PBE0-D3(BJ)//ωB97X-D3(BJ) predicts that the gas-phase dissociative electron attachment e⁻ + MgCl(NHtBu) → MgCl + NHtBu⁻ (remark: not checked against measurements) has a thermochemical threshold E_th(0 K) of 2.48 eV.
HSE06 hybrid DFT predicts that interstitial O in zinc-blende GaP (F-43m) (remark: a further charge may be stable; a charge may not be stable; a lower state may be missing; this method missed its lab check) has a maximum stable charge state of 0.00 e and a lowest thermodynamically stable charge state of -2 e.
optB88-vdW//r2SCAN+rVV10 gives the reaction O-H* + MoO2Cl2 → O-MoO2Cl* + HCl at a full inhibitor layer of 3-hexyne (bound by hexyne + H* → C6H11*; 2.5 per nm²) on amorphous HfO₂ with 6.7 OH/nm² (lateral cell area: 1.19 nm²) (remark: not checked against measurements; one patch of a glass that a learned potential made) an E(separated products) − E(separated reactants) of 0.25 eV.
r2SCAN+rVV10//rev-vdW-DF2 predicts that the surface reaction CH₃OH* + O* ⟶ CH₃O* + OH* on the Mo(111) slab (remark: the same calculation in rev-vdW-DF2 missed its lab check; a lower minimum lies just before the saddle; the top lies below the separated reactants or products) has a ΔE‡ from the separately adsorbed reactants of -0.26 eV.
rev-vdW-DF2//r2SCAN+rVV10 predicts that CHF₃ on hydroxylated α-Al₂O₃(0001) with 15.3 bridging OH per nm² (intact molecule, surface coverage 0.73 nm^-2) (remark: not checked against measurements) has an E_slab+ads − E_slab − E_ads,free of -0.34 eV.
transition-state theory on RPBE//r2SCAN+rVV10 gives the etch step (*Si)(*SiH)2SiH + MeOH(g) → (*Si)(*SiH)2Si(OCH3) + H2(g) (MeOH replacing H) on Si(110), with one H on each top Si atom (1.25 nm² cell) (remark: r2SCAN+rVV10 missed its lab check on barriers) a decadic logarithm of the barrier-crossing frequency per vacant site in s⁻¹ from the gas at 1 Torr and 25 °C of -28.5, a decadic logarithm of the barrier-crossing frequency per vacant site in s⁻¹ from the gas at 1 Torr and 250 °C of -15.4 and a decadic logarithm of the barrier-crossing frequency per vacant site in s⁻¹ from the gas at 1 Torr and 600 °C of -8.3.
transition-state theory on rev-vdW-DF2//r2SCAN+rVV10 gives the reaction Ru(tmm)(CO)3 → C7H5O3Ru* + H* (by C-H scission; Ru(tmm)(CO)3 = tricarbonyl(trimethylenemethane)ruthenium) at a full inhibitor layer of butanal (bound by butanal → C4H7O* + ½ H2; 3.8 per nm²), less one molecule per cell, on bare Ru(0001) (1.57 nm² cell, gas at 10 Pa) (remark: not checked against measurements; an unconfirmed saddle; assumes that the H is carried off; the inhibitors move aside, over an unknown barrier; with estimated vibrations) a log10 of the net rate per site in s⁻¹ at 150 °C, ignoring competing reactions of -0.9, a log10 of the net rate per site in s⁻¹ at 250 °C, ignoring competing reactions of -1.0 and a log10 of the net rate per site in s⁻¹ at 350 °C, ignoring competing reactions of -1.0.
r2SCAN meta-GGA predicts that Mn on Au's site at the top of the slip by 1/6[11-2] on (111) in Au (Fm-3m) has a local magnetic moment on Mn in the site adjacent to the fault plane of 4.35 μB and a magnetic moment of Mn far from the fault of 4.33 μB.
rev-vdW-DF2 predicts that *Mo(NH₃)Cl₃ → *Mo(HCl)(NH₂)Cl₂ on β-Mo₂N(001) (Mo/N termination) (remark: this method puts whole depositions too far uphill) has a ΔE of reaction with adsorbates at infinite separation of 1.27 eV.
r2SCAN+rVV10 predicts that monoclinic (P21/c) Hf₀.₅Zr₀.₅O₂ where V occupies 6.25% of the cation sites and N occupies 3.12% of the anion sites (relaxed lattice parameters and positions (zero stress), one Hf₁₅Zr₁₅V₂O₆₂N₂ SQS, no configurational averaging) has a beta angle of the monoclinic unit cell of 99.3 degrees and a cell volume normalized per cation site of 34.43 Å3.
r2SCAN+SOC + Boltzmann transport with a constant relaxation time predicts that CaNi2As2 (I4/mmm) (r2SCAN structure) (remark: the same calculation in r2SCAN missed its lab check on Hall coefficients for a constant mean free path) has an ordinary Hall coefficient R_0 at 295 K in a weak field parallel to a (negative for electron-like carriers) of 1.45 ×10⁻¹⁰ m³/C, a low-field ordinary Hall coefficient R_H at 295 K for B ∥ c of -0.443 ×10⁻¹⁰ m³/C and a direction-averaged ordinary low-field Hall coefficient R_H at 295 K (negative for electrons) of 0.819 ×10⁻¹⁰ m³/C.
r2SCAN with HSE06 band edges gives the Fe_Si defect in ordered Ge₀.₂₅Si₀.₇₅ (P4̄m2) (ordered alloy, 2g site coordinated by 2 Si and 2 Ge, mean distance 2.38 Å) (remark: this method missed its lab check on levels) an E_ZPL (hole capture, initial charge -1) of 0.52 eV, a relaxation energy E_rel (hole capture, initial charge -1) of 0.06 eV and an emission FWHM at room temperature for hole capture in charge state -1 of 0.14 eV.
r2SCAN+rVV10 gives HNEt2 adsorbed on Si0.5Ge0.5(100)-(2×1), with one H on each dimer atom (intact molecule, surface coverage 0.82 nm^-2) (remark: one random arrangement of the alloy) a surface deformation energy of 0.01 eV, a deformation energy of the adsorbate of 0.01 eV, an interaction energy of the strained adsorbate and surface in the distortion/interaction analysis of -0.40 eV and a nonlocal dispersion contribution to the adsorption energy of -0.28 eV.
HSE06 ΔSCF on r2SCAN+rVV10 geometries predicts that an O atom (in C5H8O2; bonded to H and C; donating an H bond to O) of reacted acetylacetone (enol) (turned into C6H11O2 (with CH3 from the slab, on Si)) on α-cristobalite SiO2(101) with 4.9 Si-CH3 per nm² (coverage 0.61 per nm²) (remark: not checked against measurements; other products may be lower) has a core-level O 1s binding-energy shift (relative to O bonded to H and C in gaseous Hacac) of -0.95 eV.
rev-vdW-DF2 gives CH₃CHCH₂N(CH₃)CH₃* → CH₃N(CH₃)CH₂CHCH₂* + H* on Ni/Si-terminated NiSi(111) a d_TS(C-H), breaking bond of 1.93 Å, a magnitude of the imaginary vibrational wavenumber at the saddle point, slab kept rigid of 600 cm^-1, a total net Bader charge of the adsorbed species in the TS geometry of -0.88 e and a ZPE correction to the forward barrier of -0.20 eV.
rev-vdW-DF2 with spin-orbit coupling predicts that 3L InSe (AbbA BccB CaaC) (sites labeled bottom to top, uppercase for anions and lowercase for cations) (remark: not checked against measurements) has an atom-averaged electrostatic potential of layer 2 minus that of layer 1 (counting from the bottom) of 10.2 mV and an atom-averaged electrostatic potential of layer 3 minus that of layer 2 (counting from the bottom) of -26.5 mV.
scalar-relativistic r2SCAN predicts that an isolated pair of neutral F and V atoms (lowest electronic state found, relative to the separate atoms) (remark: not checked against measurements; r2SCAN's free V atom has a configuration that isn't the lowest in CCSD(T)) has a pair interaction energy at an interatomic distance of 0.7 Å of 134.3 eV, a pair interaction energy at an interatomic distance of 0.8 Å of 77.72 eV, a pair interaction energy at an interatomic distance of 0.9 Å of 46.44 eV, a pair interaction energy at an interatomic distance of 1 Å of 27.02 eV, a pair interaction energy at an interatomic distance of 1.1 Å of 14.40 eV and a pair interaction energy at an interatomic distance of 1.2 Å of 6.223 eV.
HSE06 band edges on the r2SCAN+rVV10 line-up gives a short-circuited Ru(0001)/Hf₀.₅Zr₀.₅O₂(111)/Ru(0001) capacitor with a polar Pca2_1 film (d = 6 cation planes, ordered cation sublattice, hcp Ru strained to be commensurate with the film, one domain, abrupt junctions, P referred to cubic fluorite, added O to outermost cation ratio of 1/4 at the top junction, P↑ (toward the top)) (remark: this method missed its lab check) an n-type Schottky barrier with polarisation pointing away from the interface of 2.26 eV, an electron barrier height for polarization directed toward the interface of 2.39 eV, a hole injection barrier at the electrode from which the polarization points away of 3.50 eV and a hole barrier height for polarization directed toward the interface of 3.36 eV.
r2SCAN meta-GGA predicts that an O atom (bonded to 1 In, 1 Ga and 1 Zn; 3.24 Å from the defect) at an O vacancy (charge +2; the missing O was bonded to 4 In; nearest metals In at 2.4 Å, In at 2.6 Å, In at 2.6 Å, In at 2.7 Å and Ga at 3.8 Å) in amorphous In-Ga-Zn oxide (In:Ga:Zn = 3:2:1) (remark: not checked against measurements; a learned potential made the glass; without the cell's charged background, about 0.2 eV higher per unit of positive charge; with the core hole its sign may differ) has an O 1s BE shift (initial state only) vs. mean O BE of the defect-free film of -0.32 eV and an initial-state chemical shift of the O 1s XPS binding energy from the same atom's defect-free value of 0.33 eV.
DFT-LDA predicts that perovskite-type BaTiO₃ in which germanium replaces 1 of the titanium atoms in 8 formula units (T = 0 K, single domain, constant-strain conditions, stress-free R3m geometry, pseudo-cubic c ≥ b ≥ a) (remark: the same calculation in r2SCAN+rVV10 missed its lab check; the cell is polar, so this may be a frozen ferroelectric's response) has a smallest principal component of the static permittivity tensor of 77.4, an intermediate principal value of the static permittivity tensor of 131 and a largest principal static dielectric constant of 131.
scalar-relativistic MP2 predicts that the lutetium–bismuth neutral-atom pair in isolation (lowest-energy electronic solution found, vs. two non-interacting atoms) (remark: not checked against measurements; lacks spin-orbit coupling, which matters here) has a pair interaction energy at an interatomic distance of 2 Å of 3.501 eV, a pair interaction energy at an interatomic distance of 2.2 Å of -0.262 eV, a pair interaction energy at an interatomic distance of 2.4 Å of -1.830 eV and a pair interaction energy at an interatomic distance of 2.6 Å of -2.214 eV.
scalar-relativistic r2SCAN predicts that an isolated pair of neutral Ge and Os atoms (lowest electronic state found, head-on collision, by centre-of-mass energy) (remark: not checked against measurements) has a closest-approach distance at 300 eV of 0.895 Å, a closest-approach distance at 1000 eV of 0.667 Å and a closest-approach distance at 3000 eV of 0.4941 Å.
r2SCAN+rVV10 on rescaled rev-vdW-DF2 geometries gives a single P_Si defect 0.4 Å beneath the Si-terminated NbSi₂(101̄2) surface (remark: the same calculation in rev-vdW-DF2 missed its lab check on pure metals) an E_form(P_Si) with respect to PH₃(g) − 3/2 H₂(g) and solid Si of -1.11 eV and an energy of segregation from the corresponding site 4.1 Å deep to this site (negative if favorable) of -0.71 eV.
B2GP-PLYP-D3(BJ)//ωB97X-D3(BJ) predicts that the electron-induced heterolytic dissociation InH(NH₃) → InH⁻ + NH₃⁺ in the gas phase (remark: not checked against measurements) has a thermochemical threshold E_th(0 K) of 10.18 eV.
binary-encounter-Bethe (BEB) theory on Hartree-Fock orbitals with an ωB97M-V threshold predicts that gaseous Ru(allyl)(cod) (name: (allyl)(1,5-cyclooctadiene)ruthenium) (remark: not checked against measurements; Hartree-Fock's electronic state may differ from DFT's) has an electron-impact total ionization cross section (TICS) at 50 eV of 31.0 Å², an electron-impact total ionization cross section (TICS) at 70 eV of 32.7 Å², an electron-impact total ionization cross section (TICS) at 100 eV of 31.8 Å², an electron-impact total ionization cross section (TICS) at 200 eV of 25.3 Å², an electron-impact total ionization cross section (TICS) at 500 eV of 14.9 Å² and an electron-impact total ionization cross section (TICS) at 1000 eV of 9.01 Å².
transition-state theory on optB88-vdW//r2SCAN+rVV10 predicts that the reaction Hf(OtBu)4 → C16H35HfO4* + H* (by C-H scission; Hf(OtBu)4 = tetrakis(tert-butoxo)hafnium) at a full inhibitor layer of ethanol (bound by EtOH → C2H5O* + ½ H2; 4.7 per nm²), less one molecule per cell, on clean (111) facet of Cu (supercell area 1.48 nm², p_gas = 10 Pa) (remark: not checked against measurements; assumes that the H is carried off; the inhibitors move aside, over an unknown barrier; with estimated vibrations) has a log10 of the net rate per site in s⁻¹ at 150 °C, ignoring competing reactions of -10.5, a log10 of the net rate per site in s⁻¹ at 250 °C, ignoring competing reactions of -9.6 and a log10 of the net rate per site in s⁻¹ at 350 °C, ignoring competing reactions of -8.9.
HSE06//r2SCAN+rVV10 gives hydroxylated wurtzite ZnO(0001) (5.6 bridging OH/nm²) following adsorption of 3.7 HF/nm² (lateral cell area of 1.08 nm²) (remark: a rebuilt layer, which a real surface needn't reach; the polar slab has an unscreened field) a valence band maximum of the slab's upper half relative to vacuum of -7.52 eV and an E_LUMO − E_vac for the upper half of the slab of -4.54 eV.
r2SCAN+rVV10 gives a free-standing (111) film of 5 cation layers cut from polar orthorhombic (Pca21) Hf0.5Zr0.5O2 (polar axis c, Hf and Zr in alternate planes, with 2 × (O replaced by NH) on each face per 45 Å² cell) (remark: not checked against measurements) an average metal–oxygen bond distance for O bonded to 4 cations at the negatively poled surface of 2.17 Å and a mean QTAIM charge of O coordinated by 4 cations at the negative-polarization surface of -1.34 e.
r2SCAN meta-GGA predicts that one Ca interstitial in carbon-doped oxide (SiCOH) with one in four bridges being CH₂ (q = +1, ensemble mean over amorphous models, lowest-energy site in each) (remark: this method missed its lab check; the glass is a bond-switching model) has a separation of the calcium atom from its closest neighbor of 2.42 Å.
PBEsol on r2SCAN geometries gives slip by 1/6[11-2] on (111) in GaNi₃ (Pm3̄m) (d = 2.04 Å between the atomic planes on either side of the cut) (remark: not checked against measurements) an unstable SFE with out-of-plane relaxation only of 234 mJ/m² and a generalized stacking fault energy (GSFE) at the end of the slip path, relaxed only normal to the fault plane of 184 mJ/m².
rev-vdW-DF2 predicts that the reaction cyclo[CH(SiCl3)CHCHCHCH]* → cyclo[CH(SiCl2)CHCHCHCH]* + Cl* on Si-terminated PtSi(011) (axes b < a < c) (remark: this method missed its lab check) has a forward activation barrier from the adsorbed reactant of 1.09 eV and an apparent activation energy relative to the gas-phase reactant of -1.06 eV.
DD-PBE0 on HSE06 geometries predicts that F on N's site next to a vacancy of Ga in wurtzite GaN (P63mc) (charge 0, spin 1/2, about C1 symmetry, nucleus: Ga with 4 N at 1.92 to 1.95 Å, 1.92 Å from the atom with the most spin) (remark: the isotropic part lacks core polarization) has a gallium-69 contact hyperfine constant of -102 MHz and a ⁶⁹Ga anisotropic hyperfine parameter b (A∥ = a + 2b) of 1.14 MHz.